The reaction Ru(tmm)(CO)3 → Ru(tmm)(CO)2* + CO (Ru(tmm)(CO)3 = tricarbonyl(trimethylenemethane)ruthenium) at a full inhibitor layer of aniline (bound by aniline + OH* → C6H6N* + H2O; 2.7 per nm²) on amorphous TiO$_{2}$ film surface with an areal OH density of 4.1/nm² (1.46 nm² slab cell, gas phase at 10 Pa) was studied in transition-state theory on r²SCAN+rVV10 (remark: not checked against measurements; from a constrained structure, not a true saddle; one patch of a glass that a learned potential made; with estimated vibrations), where its log10 of the prefactor of the reaction from the adsorbed state in s⁻¹ (250 °C) equals 12.7 and its log10 of the rate constant of the reaction from the adsorbed state in s⁻¹ (250 °C) equals -3.3. Within HSE06 on r²SCAN geometries, a Ga atom (neighbours O at 1.86, 1.88 and 1.89 Å; H at 1.56 Å; nearest metal Ga at 3.05 Å; 1.56 Å from the defect) at an O vacancy holding two H (charge +1; as one H on metal and a hydroxyl; the missing O was bonded to 1 In and 2 Ga; nearest metals Ga at 2.0 Å, Ga at 2.2 Å, In at 2.3 Å, Zn at 2.9 Å and Zn at 3.0 Å) in amorphous InGaZnO4 (remark: a learned potential made the glass; it may ionize in a larger cell; this form is never the stable one in HSE06) is found to have a net s spin on the atom (in its PAW sphere) of 0.009 electrons, a net p spin on the atom (in its PAW sphere) of 0.011 electrons and a net d spin on the atom (in its PAW sphere) of 0.001 electrons. Within ωB97X-D3(BJ), the gas-phase oxidative addition Ir(CH2CHCH2)(CO)3 + NH3 → IrH(CH2CHCH2)(NH2)(CO)3 is found to have a N-H distance (broken bond, in the product) of 2.61 Å, a N-H Mayer bond order (broken bond, in the product) of 0.00, a Ir-N distance (new bond in the product) of 2.08 Å, a Ir-N Mayer bond order (new bond in the product) of 0.82, a Ir-H distance (new bond in the product) of 1.65 Å and a Ir-H Mayer bond order (new bond in the product) of 0.73. Within r²SCAN with HSE06 band edges, Ni at an interstitial site in B4 zinc monoxide (remark: a lower state may be missing; a charge may not be stable) is found to have a zero phonon line (hole capture at charge +1) of 2.08 eV, a relaxation energy (hole capture at charge +1) of 1.71 eV, a mean phonon energy (hole capture at charge +1) of 16 meV, a lower bound on the Huang Rhys factor (hole capture at charge +1) of 106.9 and a classical barrier to nonradiative capture (hole capture at charge +1) of 0.02 eV. Within harmonic transition-state theory on optB88-vdW//rev-vdW-DF2, the dissociation of adsorbed OSiO into adsorbed SiO and O on the Ni/Si-terminated NiSi(111) surface (remark: the same calculation in rev-vdW-DF2 missed its lab check on barriers; the barrier may be too low, as DFT didn't follow the whole path) is found to have a log10 of the forward rate constant in s⁻¹ (200 °C) of 8.0, a log10 of the forward rate constant in s⁻¹ (300 °C) of 8.8, a log10 of the forward rate constant in s⁻¹ (400 °C) of 9.4 and a log10 of the backward rate constant in s⁻¹ (300 °C, per site at unit coverages) of 9.0. Within ωB97X-D3(BJ), the gas-phase oxidative addition Ru(cod)(CO)2 + NH3 → RuH(NH2)(cod)(CO)2 (cod: 1,5-cyclooctadiene) is found to have a reaction entropy at 298 K and 1 bar of -161.8 J/(mol K) and a zero-point contribution to the reaction enthalpy of 5.6 kJ/mol. Within rev-vdW-DF2//r²SCAN+rVV10, an inhibitor layer of (diethylamino)trimethylsilane (bound by SiMe3(NEt2) + H* → SiC3H9* + C4H11N) on amorphous SiO2 with 4.1 OH per nm² (1.45 nm² cell) (remark: r2SCAN+rVV10 missed its lab check on layers' densities and losses; one patch of a glass that a learned potential made; the slab has a lower form) is found to have a reaction energy per added molecule (from 0 to 0.7 per nm²) of -1.02 eV, a reaction energy per added molecule (from 0.7 to 1.4 per nm²) of -1.04 eV, a reaction energy per added molecule (from 1.4 to 2.1 per nm²) of -0.77 eV, a reaction energy per added molecule (from 2.1 to 2.8 per nm²) of -0.58 eV and a reaction energy per added molecule (from 2.8 to 3.4 per nm²) of -0.28 eV. The reaction aniline → NHPh* + H* (by N-H scission) on amorphous HfO2 with 6.7 F per nm² (1.19 nm² cell) was studied in rev-vdW-DF2//r²SCAN+rVV10 (remark: not checked against measurements; one patch of a glass that a learned potential made; the slab has a lower form), where its reaction energy (from the separated reactants to the adsorbed products) equals -0.18 eV. cyclo[C(CH$_{2}$CH$_{3}$)(SiH$_{3}$)CHCHCHCH]* ⟶ cyclo[C(CH$_{2}$CH$_{3}$)(SiH$_{2}$)CHCHCHCH]* + H* on CoSi$_{2}$(111) with Si termination was studied in harmonic transition-state theory on optB88-vdW//rev-vdW-DF2 (remark: the same calculation in rev-vdW-DF2 missed its lab check on barriers), where its log10 of the forward rate constant in s⁻¹ (200 °C) equals 3.6, its log10 of the forward rate constant in s⁻¹ (300 °C) equals 4.6, its log10 of the forward rate constant in s⁻¹ (400 °C) equals 5.4, its log10 of the backward rate constant in s⁻¹ (300 °C, per site at unit coverages) equals -0.2 and its log10 of the reaction probability per collision from the gas (300 °C) equals -6.7. Within scalar-relativistic CCSD(T), a free pair of neutral helium and tantalum atoms (spin treatment: unrestricted, state: lowest found) (remark: unlike r2SCAN's) is found to have a net number of unpaired spins (0.4 Å apart) of 3, a net number of unpaired spins (0.7 Å apart) of 1, a net number of unpaired spins (0.8 Å apart) of 1, a net number of unpaired spins (1.6 Å apart) of 3 and a net number of unpaired spins (1.8 Å apart) of 3. the gas-phase reaction GaCl3(NH3) → GaCl3 + NH3 was studied in r²SCAN-D4//PBE0-D3(BJ) (remark: this method missed its lab check), where its bond dissociation enthalpy at 298 K equals 129.2 kJ/mol. Within ωB97X-D3(BJ), Mo(CO)5 + CH3OH → MoH(CH3O)(CO)5 (gas phase, oxidative addition) is found to have a O-H distance (broken bond, in the product) of 3.63 Å, a O-H Mayer bond order (broken bond, in the product) of 0.02, a Mo-O distance (new bond in the product) of 2.05 Å, a Mo-O Mayer bond order (new bond in the product) of 0.80, a Mo-H distance (new bond in the product) of 1.73 Å and a Mo-H Mayer bond order (new bond in the product) of 0.68. One H2O molecule in phosphorus-doped oxide (PSG) with 1 P per 8 Si (Si$_{32}$P$_{4}$O$_{74}$ cell) (at the bottleneck of one simulation cell, within a ring of 9 Si, 2 P and 11 O, centered 1.54 Å from the nearest atom of the unperturbed glass, shortest contact H···O 1.61 Å) was studied in r²SCAN+rVV10 (remark: not checked against measurements; the glass is a bond-switching model), where its barrier to permeation (highest point of the easiest path through the glass, relative to the free gas) equals 0.19 eV, its barrier to diffusion (highest point of the easiest path through the glass, relative to the lowest site) equals 0.80 eV and its zero-point correction to the barrier to permeation equals 0.11 eV. Within r²SCAN+rVV10, the reaction C3H7Cl2OSi* + H2 → C3H8Cl2OSi + H* at a full inhibitor layer of trichloro(propyl)silane (bound by Si(nPr)Cl3 + H* → SiC3H7Cl2* + HCl; 2.7 per nm²) on amorphous Al$_{2}$O$_{3}$ film surface with an areal OH density of 7.2/nm² (supercell area of 1.11 nm²) (remark: one patch of a glass that a learned potential made; the slab has a lower form) is found to have a Bader charge of the reacting Al atom at the transition state of 2.57 e and a Bader charge of the reacting O atom at the transition state of -1.53 e. A C atom (in C6H14N; bonded to H, N and 2 C; one of 2 alike) of the adsorbed product of the step SiH3(NiPr2) → SiH3* + NiPr2* on pristine Mo(110) (0.89 nm⁻² coverage) was studied in r²SCAN on r²SCAN+rVV10 geometries (remark: the product may have lower forms), where its Bader charge of C (ground state) equals 0.42 e, its Bader charge of C (with the core hole, counting its charge) equals -0.70 e and its adsorbate's gain of Bader electrons with the core hole (which overstates the charge transfer) equals 0.56. Within DFT (r2SCAN), Si [Fd-3m] (in shear on (111) along [-1-12], other stresses relaxed) (remark: past the first instability in r2SCAN) is found to have a shortest Si-Si distance (among the unstrained crystal's neighbours, at the highest stress) of 2.3 Å and a longest Si-Si distance (among the unstrained crystal's neighbours, at the highest stress) of 2.43 Å. Within r²SCAN with half a core hole, an O atom (neighbours Ga at 1.86 Å (which has 4 O), Ga at 2.06 Å (4 O), In at 2.18 Å (6 O), In at 2.33 Å (6 O); 2.35 Å from the defect) at an O vacancy (charge 0; the missing O was bonded to 1 In and 2 Ga; nearest metals Ga at 1.6 Å, In at 1.7 Å, Ga at 2.4 Å, Zn at 2.6 Å and In at 3.4 Å) in amorphous oxide with a metal composition of In:Ga:Zn = 3:1:1 (smeared by 1 eV, energy axis anchored to the peak position measured for ZnO) (remark: not checked against measurements; a learned potential made the glass) is found to have a peak cross-section of the O K-edge absorption (1st of 2 peaks) of 1.13 Mb and a peak cross-section of the O K-edge absorption (2nd of 2 peaks) of 1.37 Mb. the aqueous half-reaction [Cu(C3H3NS)(H2O)5]²⁺ + e⁻ ⇌ [Cu(C3H3NS)(H2O)3]⁺ + 2 H2O (ligand, in any protonation state: thiazole) was studied in LC-ωPBE-D3(BJ)/SMD//B3LYP-D4 with no outer waters and a literature proton hydration energy (remark: the same calculation in ωB97M-V/SMD missed its lab check; the method's mean absolute error on like measurements is 0.44 V), where its standard reduction potential vs SHE equals 0.80 V. A Zn atom (neighbours O at 1.92, 2.01 and 2.01 Å; H at 1.66 Å; nearest metal Zn at 2.57 Å; 1.66 Å from the defect) at interstitial H (charge -1; as H on metal; nearest metals Zn at 1.7 Å, Zn at 1.8 Å, Zn at 2.4 Å, Zn at 2.6 Å and Zn at 2.6 Å) in amorphous oxide with a metal composition of In:Ga:Zn = 1:1:4 was studied in r²SCAN ΔSCF (remark: not checked against measurements; a learned potential made the glass; usually not the lowest form at this charge; without the cell's charged background, about 0.2 eV higher per unit of positive charge), where its core-level Zn 2p binding-energy shift (relative to its element's mean in the defect-free film) equals 0.21 eV. The reaction B-O + NH3 → B-NH2 + H-O of one molecule with one B-O bond in BPSG (Si$_{28}$B$_{6}$P$_{4}$O$_{75}$ model, Si:B:P = 14:3:2) (one typical site, d(B–O) = 1.36 Å, ∠B–O–Si = 127°, attacked B coordination 3 O, leaving O coordination 1 B + 1 Si) was studied in rev-vdW-DF2 on r²SCAN+rVV10 geometries (remark: the same calculation in r2SCAN+rVV10 missed its lab check on reaction energies; the glass is a bond-switching model), where its reaction energy (from the free gas and the empty glass, negative if favourable) equals 0.01 eV. Si diffusion via vacancies in Re (rhenium) [P6$_{3}$/mmc] (occupying the Re lattice site, associated with a missing Re atom) was studied in PBEsol on r²SCAN geometries (remark: not checked against measurements), where its migration barrier (in all three dimensions) equals 1.58 eV, its top of the highest hop in which the guest moves (above the lowest guest-vacancy pair) equals 0.96 eV and its solute-vacancy binding energy (positive if they attract) equals 0.33 eV. oxygen vacancy (V_O) close to the interface between amorphous Al$_{2}$O$_{3}$ and amorphous InGaZn$_{4}$O$_{7}$ (6.4 Å into the amorphous InGaZn4O7 from interface 1, total charge 0, reaction: the O vacancy + H2 → 2 H on its cations) was studied in r²SCAN+rVV10 (remark: one path at one site in one model; not checked against measurements), where its forward barrier equals 0.93 eV, its reverse barrier equals 1.20 eV and its reaction energy (final less initial state) equals -0.27 eV. Within r²SCAN+rVV10 on rescaled rev-vdW-DF2 geometries, atomic P on the Al/Ir-terminated IrAl(110) surface (2.0 P atoms/nm², most stable site) (remark: the same calculation in rev-vdW-DF2 missed its lab check on pure metals) is found to have an adsorption energy (P taken from gaseous PH3 minus 3/2 H2, negative if exothermic) of -1.09 eV. An O atom (bonded to 3 Hf at 2.07 to 2.27 Å; 2.3 Å from the defect's centre; 4.7 Å into the monoclinic HfO2(010) from the electrode's outer plane) at an O vacancy (4.3 Å into the monoclinic HfO2(010) from the electrode's outer plane) in a stack of TiN(001)/monoclinic HfO$_{2}$(010)/TiN(001) capacitor with excess oxygen (3.7 atoms/nm²) was studied in PBEsol ΔSCF on r²SCAN geometries (remark: atoms' shifts narrowly missed their lab check; one small model of the interface; includes a wider rearrangement of the stack; the oxide's binding energies are probably too high), where its core-level O 1s binding energy (from the Fermi level, calibrated to one measured line) equals 530.94 eV.